* 4H-SiC, substitutional Hf impurity at the Si site, in its lowest form at each charge: DD-r2SCAN (remark: not checked against measurements) relaxation volume in charge state 0 10.1 Å3, slope of the defect formation energy versus biaxial strain in the (001) plane (tensile positive) for charge state 0 -317 meV/%, strain coefficient of the formation energy for uniaxial stress along [100], tension positive, charge state q = 0 -126 meV/%
* CuAu-ordered GaAlAs2 (P-4m2), Na on Ga's site, an ordered alloy, with the pure elements as reservoirs: rev-vdW-DF2 with HSE06 band edges (remark: not checked against measurements) formation energy (E$_{F}$ = E$_{g}$/2) 1.93 eV, lowest-formation-energy charge state at midgap -2 e